Calculated properties

formula & system & method & result \\
\hline
fourth intermediate in the aqueous cleavage of the Si-O bond of SiF3-OAl(OH)2(H2O) (a cluster model of a silicate of Al) by H3PO4 & 3 further explicit waters, etchant at 1 mol/L, associative path; at this point: adduct & B3LYP-D4/C-PCM & Si–O(leaving group) distance 1.810 Å \\
gas-phase protonolysis TS for Si(OCH$_{3}$)(OH)$_{3}$ + H$_{2}$O → Si(OH)$_{4}$ + CH$_{3}$OH & along the singlet reaction coordinate & ωB97X-D3(BJ) & distance between the Si and O atoms of the bond being broken 1.80 Å; Mayer bond order (MBO) of the Si–O bond being broken 0.74; distance between the H and O atoms of the bond being broken 1.32 Å; Mayer bond order (MBO) of the H–O bond being broken 0.37; d(Si–O) of the forming bond 1.89 Å; Mayer bond order between the bond-forming Si and O atoms 0.80 \\